Simulation summary

Formula  Space group  Functional  Result
Y2ScPd5Al2  P4/mbm  DFT (r2SCAN)  Bader partial charge averaged over Y sites 1.72 e; Bader partial charge averaged over Sc sites 1.64 e; Bader partial charge averaged over Pd sites -1.62 e; Bader partial charge averaged over Al sites 1.51 e
C$_{16}$H$_{16}$Au$_{2}$Cl$_{4}$CuN$_{10}$  C2/m, #12  r2SCAN+rVV10  electron DOS effective mass 14 m0; effective density of states in the conduction band at 300 K 1.3e+21 cm^-3; energy difference from the first conduction band to the next with the same spin 0.48 eV; effective mass of a hole (m*$_{h}$) 18 m0; hole density-of-states effective mass 11 m0; 300 K effective density of valence-band states N$_{V}$ 9.7e+20 cm^-3
Na2Cd2O3  P21/c  r2SCAN + spin-orbit coupling  hole-band spin splitting 0.00 meV; valence-band spin-splitting strength α$_{v}$ 0.00 eV Å; magnitude of the conduction-band spin splitting 0.00 meV; CB spin-splitting coefficient α 0.00 eV Å
(H3O)SbF6  I213  r2SCAN+rVV10  electron DOS effective mass 0.79 m0; effective density of states in the conduction band at 300 K 1.8e+19 cm^-3; energy separation to the next conduction band 0.93 eV; effective mass of a hole (m*$_{h}$) 9.2 m0; hole density-of-states effective mass 6.3 m0; 300 K effective density of valence-band states N$_{V}$ 4e+20 cm^-3